Within r2SCAN+U, brownmillerite Sr2Fe2O5 (Pbcm) is found to have an effective density of valence states at 300 K of 5.9e+19 per cm³, a distance to the next valence band of its spin of 0.00 eV and a distance to the valence top of the other spin of 0.00 eV.